Simulation summary

Calculations on Cs3TlF4 (space group R3m) (-1% biaxial strain in the (0001) plane) with r²SCAN (remark: without LO-TO splitting) yield a top optical phonon of 214 cm-1.

Calculations on NaCdIrH6 (space group F-43m) with HSE06 (remark: without LO-TO splitting) yield a top optical phonon of 2146 cm-1.